DFT results

| crystal | space group | case | method | remark | result |
|---|---|---|---|---|---|
| moly disilicide | I4/mmm | (001) cleavage with Cu replacing Mo atoms at the fracture plane, C11b structure, Cu sheet of 2.44 nm⁻² or 1 per 4 primitive surface cells, uncharged cell, fracture plane between atomic layers spaced 1.33 Å, Si outermost on each face | RPBE on rescaled r2SCAN geometries | not checked against measurements | change in relaxed work of separation per Cu atom (bulk-to-surface segregation energy, negative if embrittling) -1.96 eV; relative change in relaxed cleavage energy compared with the pristine crystal -17.4 %; relaxed work of separation W_sep (both surfaces combined) 3.59 J/m2 |
| elemental silicon | Fd-3m | decohesion at a (111) layer of interstitial copper atoms, copper sheet concentration 1.95/nm², equivalent to 1 in every 4 primitive planar cells, neutral supercell, split at an interlayer distance of 2.36 Å | PBEsol on rescaled r2SCAN geometries | not checked against measurements; may depend on the slab's thickness; less certain, as the guest may lift the face's reconstruction | change in relaxed work of separation per Cu atom (bulk-to-surface segregation energy, negative if embrittling) -1.25 eV; relative change in relaxed cleavage energy compared with the pristine crystal -13.7 % |